r²SCAN gives an O atom (bonded to 3 In and 1 Zn; to 2 In and 2 Zn without the defect; 2.66 Å from the defect) at interstitial H (charge -1; as H on metal; nearest metals Zn at 1.7 Å, In at 1.8 Å, Zn at 2.9 Å, Ga at 3.2 Å and In at 3.4 Å) in amorphous InGaZnO4 cooled from the melt at 270 K/ps (remark: not checked against measurements; a learned potential made the glass; usually not the lowest form at this charge; includes a lasting rearrangement of the glass; without the cell's charged background, about 0.2 eV higher per unit of positive charge; with the core hole its sign may differ) an initial-state O 1s core-level binding energy shift relative to the O average in the defect-free film of -0.41 eV and an initial-state ΔBE(O 1s) vs. the same atom without the defect of -0.78 eV.